crystal & case & method & remark & result \\
\hline
freestanding HfO$_{2}$ membrane with ($\bar{1}$11) faces and 5 cation layers, derived from the monoclinic P21/c polymorph & 4 H$_{2}$O(ads) per side per cell, cell area 44 Å² & r2SCAN+rVV10 & the same calculation in HSE06 missed its lab check; some molecules are loosely bound and turn easily; sensitive to the arrangement of H; the k-mesh can miss a band edge & E$_{vac}$ − E$_{VBM}$(bulk) on the side with the higher vacuum level 5.48 eV; IP (bulk VBM, lower-vacuum-level side) 5.42 eV \\
freestanding Hf$_{0.5}$Zr$_{0.5}$O$_{2}$ membrane with (001) faces and 6 cation layers, derived from the monoclinic P21/c polymorph & 2 H$_{2}$O adsorbed on each side of the slab per 27 Å² cell, alternating Hf and Zr cation planes & one-shot HSE06 on r2SCAN+rVV10 orbitals and geometries & this method missed its lab check; sensitive to the arrangement of H; the k-mesh can miss a band edge & E$_{vac}$ − E$_{VBM}$(bulk) on the side with the higher vacuum level 7.19 eV; IP (bulk VBM, lower-vacuum-level side) 6.94 eV \\
a free-standing (110) film of 6 cation layers cut from tetragonal (P42/nmc) ZrO2 & indexed on a 3.6 × 3.6 × 5.2 Å cell, bare & HSE06 on r2SCAN+rVV10 geometries & this method missed its lab check; it may have no barrier to the lower form; only metastable; the k-mesh can miss a band edge & ionisation energy I from bulk E$_{v}$ (mean of top and bottom faces) 8.84 eV \\